Formula	Space group	Method	Density of electronic states g(E) within roughly 0.2 eV on either side of the Fermi level [states/eV per atom]	Average Fermi velocity [10⁵ m/s]	Hill shear modulus [GPa]	E_VRH [GPa]	c11 [GPa]	c12 [GPa]
RhRuP	F-43m	BLYP	1.066	4.312	48.33	133.6	364.0	101.8